DFT results

Task: estimate the DFT (PBEsol) result for YTiO3 in Pm-3m.
Answer: density ρ 5.411 g cm⁻³, mean distance to the closest neighbouring atom 2.080 Å, lattice parameter along the a axis 3.842 Å and mean bond length between the Ti site and its 6 nearest neighbours 1.921 Å

Task: estimate the MACE-MPA-0 (machine-learned potential) result for Ba2ZrTiO6 in P4/mmm (started as P4/mmm).
Answer: volume per atom 14.2 Å3/atom

Task: estimate the DFT (r2SCAN) result for cubic W₄K₃S₁₂ in Im3̄m (at 8 GPa).
Answer: density of electronic states g(E) within roughly 0.4 eV on either side of the Fermi level 0.358 states/eV per atom

Q: What does DFT (PBEsol) give for trigonal Al₁₀NbW in P312?
A: The density ρ is 4.868 g cm⁻³, the mean distance to the closest neighbouring atom is 2.754 Å, the lattice parameter along the a axis is 4.913 Å, the lattice constant c is 8.920 Å and the mean bond length between the Nb site and its 12 nearest neighbours is 2.811 Å.

Task: estimate the MACE-MPA-0 (machine-learned potential) result for rhombohedral Ga₃InB₄O₁₂ in R32.
Answer: bulk modulus B 169 GPa

Q: What does DFT (PBEsol) give for monoclinic W₂ZnCdO₈ in P2 (-1.5% biaxial strain in the (010) plane)?
A: The hole effective mass m_h* harmonically averaged over directions is 1.003 m_0, the strain energy is 3.956 meV per atom and the ⟨σ_∥⟩ (tension positive) is -3.420 GPa.

Task: estimate the PBE+U result for rhombohedral MnCo₃Li₃O₈ in R3̄m.
Answer: magnetization M 0.20 μB/atom

Q: What does DFT (r2SCAN) give for tetragonal GaFe₃Mn₃Ge in P4mm (+1.5% biaxial strain in the (001) plane)?
A: The density of electronic states g(E) within roughly 0.2 eV on either side of the Fermi level is 0.784 states/eV per atom, the electron spin polarization in an energy window around E_F is -68.22 % and the maximum atom-resolved spin moment is 3.043 μ_B.

Task: estimate the PET-MAD-S 1.6 (machine-learned potential) result for tetragonal AuHfGe in I4/mmm.
Answer: elastic modulus C44 29.56 GPa, Poisson's ratio (Voigt–Reuss–Hill average) 0.358, longitudinal wave velocity of the polycrystalline aggregate 3.869 km/s, transverse acoustic velocity v_T in polycrystalline form 1.820 km/s and Debye temperature Θ_D from the average sound velocity 232.5 K

Task: estimate the DFT (r2SCAN) result for rhombohedral ZrCs₂Br₃I₃ in R3m.
Answer: formation energy per atom -1.84 eV atom⁻¹

Q: What does PBE+D3(BJ) give for monoclinic Zn₂CdMgS₄ in Cm?
A: The volume per atom is 21.8 Å3/atom.

Q: What does CHGNet 0.3.0 (machine-learned potential) give for monoclinic Ge₃SiO₈ in P2 (+4.5% uniaxial strain along [100])?
A: The volume per atom is 9.3 Å3/atom.